tetragonal WO3 (P4/ncc) (ε_biax = -2% in the (001) plane) was studied in MACE-MPA-0 (machine-learned potential), where its ω_max(Γ) of the simulation cell equals 1039 cm^-1, its strain energy equals 5.861 meV per atom and its mean in-plane stress σ_∥ (positive = tensile) equals -3.589 GPa.